Calculated properties

Calculations on a 2D sheet of CuSe (cupric selenide) (P4/nmm, #129) (N = 4 layers) with PBE+D3(BJ) yield a mean NN distance of 2.426 angstrom, a thickness between the outermost atoms of 18.98 angstrom and a mean spacing of neighbouring layers of 5.275 angstrom.
Calculations on ordered In0.25Ga0.75Se (P1, #1) with PBE+D3(BJ) (remark: doubtful: the cell and its end members may not have kept one structure) yield an alloy formation enthalpy from the C2/m parent compounds InSe and GaSe of 10.38 meV per atom.